Simulation summary

According to HSE06, Zr substituting for Hf complexed with Ti substituting for Hf in monoclinic hafnium(IV) oxide (charge -1, spin 1/2, about C1 symmetry, nucleus: O with 2 Hf at 2.00 to 2.09 Å and 1 Ti at 2.05 Å, 2.05 Å from the atom with the most spin) has a ¹⁷O A-tensor eigenvalue of smallest magnitude of 0.07 MHz, a ¹⁷O principal hyperfine coupling constant (middle by magnitude) of 6.18 MHz, an oxygen-17 hyperfine interaction tensor eigenvalue farthest from zero of 6.88 MHz and a core-polarization contribution to the ¹⁷O isotropic hyperfine coupling constant of 0.32 MHz.